First-principles data

half-monolayer (2×1) phase of O in triply coordinated sites on W(110), surface W atom (bonded to O and 10 W, and to O of the adsorbate; 1.1 Å below the adsorbate-free surface's top heavy atom; one of 4 alike) beside reacted RuO4 (split into O2Ru (on W) and 2 × O (on W)), coverage 0.88 per nm² by PBEsol ΔSCF on r2SCAN+rVV10 geometries (remark: its lab check passed, but had no case like this; other products may be lower) → BE(W 4f7/2) relative to the Fermi edge with single-line experimental calibration 31.73 eV, W 4f7/2 binding energy shift relative to the substrate peak 0.34 eV